Calculations on a surface Hf atom (bonded to 6 O, and to O of the adsorbate; 1.3 Å below the adsorbate-free surface's top heavy atom) beside intact adsorbed CF3COOH on pristine monoclinic HfO2(-111) (adsorbed at an areal density of 0.76/nm²) with r2SCAN+rVV10 (remark: at best metastable, as a reacted form is lower; a bond of the surface opens) yield a smallest bond length d(Hf–O) of 2.02 Å, a maximum bond distance r_max(Hf–O) of 2.19 Å and a Hf–O bond length to the adsorbate of 2.24 Å.